Simulation summary

compound	case	method	remark	thermochemical threshold at 0 K [eV]
gas-phase dissociative electron attachment e⁻ + GeMe2(iPr) → GeMe2 + iPr⁻	-	r2SCAN-D4//ωB97X-D3(BJ)	not checked against measurements; a structure keeps a stray imaginary mode	2.14
the gas-phase dissociative electron attachment e⁻ + TaCl2(OH) → TaCl(OH)⁻ + Cl	-	ωB97M-V//ωB97X-D3(BJ)	not checked against measurements; a ground state's spin is unsure; spin-contaminated	3.83
gas-phase dissociative electron attachment e⁻ + GeMe(OH) → GeMe⁻ + OH	-	B2GP-PLYP-D3(BJ)//ωB97X-D3(BJ)	not checked against measurements	3.66
gas-phase dissociative electron attachment e⁻ + ZrCpF → ZrCp + F⁻	-	B2GP-PLYP-D3(BJ)//ωB97X-D3(BJ)	not checked against measurements; a ground state's spin is unsure	3.69
the gas-phase ion-pair formation e⁻ + MoCl4(OtBu) → MoCl4⁻ + OtBu⁺ (rearranged) + e⁻	-	ωB97M-V//ωB97X-D3(BJ)	not checked against measurements	5.32
gas-phase dissociative electron attachment e⁻ + C7F8 → C7F7⁻ (SMILES F[C](F)c1c(F)c(F)c(F)c(F)c1F) + F	parent molecule: octafluorotoluene	B2GP-PLYP-D3(BJ)//ωB97X-D3(BJ)	not checked against measurements	3.28
the gas-phase dissociative ionization e⁻ + CoCp(OH2) → CoCp⁺ + H2O + 2 e⁻	-	ωB97M-V//ωB97X-D3(BJ)	not checked against measurements	7.54
gas-phase dissociative electron attachment e⁻ + TiCpBr3 → TiBr3 + Cp⁻	-	B2GP-PLYP-D3(BJ)//ωB97X-D3(BJ)	not checked against measurements	1.81
the gas-phase dissociative electron attachment e⁻ + SiFBrI2 → SiBrI2 + F⁻	-	r2SCAN-D4//ωB97X-D3(BJ)	not checked against measurements	2.77
electron-impact fragmentation of GeCl2Br gas into the cation GeClBr⁺ and the atomic anion Cl⁻	-	ωB97M-V//ωB97X-D3(BJ)	not checked against measurements	8.23
the gas-phase dissociative electron attachment e⁻ + GeF(dmamp) → Ge(dmamp) + F⁻	dmamp: 1-dimethylamino-2-methyl-2-propoxo	PBE0-D3(BJ)//ωB97X-D3(BJ)	not checked against measurements	2.32
gas-phase dissociative electron attachment e⁻ + Se(OMe) → Se + OCH3⁻	-	PBE0-D3(BJ)//ωB97X-D3(BJ)	not checked against measurements	0.94